Computed values

Compound & Symmetry & Theory & Lowest optical phonon at the zone centre (negative if imaginary) [cm⁻¹] \\
\hline
Ir2Fe2TiZrSi2 & P-4m2, No. 115 & PET-OMat-S (machine-learned potential) & 86.13 \\
TaNbAs2 & Imm2 & vdW-DF2 & 115.9 \\